DFT results

r2SCAN on HSE06 geometries gives the N_O–Si_In center in bixbyite In2O3 (space group Ia-3) (charge +1, spin 1/2, on the In site with 6 O at a mean 2.19 Å, about C1 symmetry, nucleus: In with 1 N at 2.12 Å and 4 O at 2.17 to 2.22 Å, 2.12 Å from the atom with the most spin) (remark: this charge is never the stable one; the isotropic part lacks core polarization) an indium-115 isotropic HFC constant of -266 MHz and an anisotropic ¹¹⁵In hyperfine interaction constant b (A∥ = a + 2b) of -3.97 MHz.
r2SCAN on HSE06 geometries predicts that a vacancy of Zn in InGaZnO4 (space group P2/m) (Ga and Zn ordered in rows, charge +1, spin 1/2, about C1 symmetry, nucleus: In with 6 O at 2.09 to 2.37 Å, 2.37 Å from the atom with the most spin) (remark: the state is in doubt; the isotropic part lacks core polarization) has an indium-115 isotropic HFC constant of -64.6 MHz and an anisotropic ¹¹⁵In hyperfine interaction constant b (A∥ = a + 2b) of 6.59 MHz.